Ta3TiC4 (P4/mmm) was studied in PBE, where its mean atomic volume equals 11.0 Å³ per atom.